Within DFT-PBEsol, BiNb6Sn (space group Pm-3) is found to have a lowest optical phonon at the zone centre (negative if imaginary) of 85.53 cm⁻¹.
Within DFT (r2SCAN), BaPdSi2Sn (space group I4mm) (+1.5% shear strain between [001] and [110]) is found to have a lowest optical phonon at the zone centre (negative if imaginary) of 87.11 cm⁻¹.
Within DFT (r2SCAN), Cd2HgSe3 (space group Cc) is found to have a lowest optical phonon at the zone centre (negative if imaginary) of 23.68 cm⁻¹.
Within EAM (force field), AuPd3 (space group I4/mmm) (-2.25% biaxial strain in the (100) plane, other dimensions held) is found to have a lowest optical phonon at the zone centre (negative if imaginary) of 126.2 cm⁻¹.
Within DFT (r2SCAN), Al2As7Ga4In (space group R3m) is found to have a lowest optical phonon at the zone centre (negative if imaginary) of 34.33 cm⁻¹, a mean lattice thermal conductivity at 300 K of 22.11 W/(m K) and a mean lattice thermal conductivity at 300 K with a single isotope of each element of 22.37 W/(m K).
Within DFT-PBEsol, Co2MnIn (space group Fm-3m) is found to have a lowest optical phonon at the zone centre (negative if imaginary) of 202.5 cm⁻¹.
Within DFT (r2SCAN), C4Nb2SiTi (space group P3m1) (+0.8% uniaxial strain along [11-20]) is found to have a lowest optical phonon at the zone centre (negative if imaginary) of 88.85 cm⁻¹.
Within DFT (r2SCAN), ordered CdS0.75Se0.25 (space group I4/mmm) is found to have a lowest optical phonon at the zone centre (negative if imaginary) of 52.20 cm⁻¹.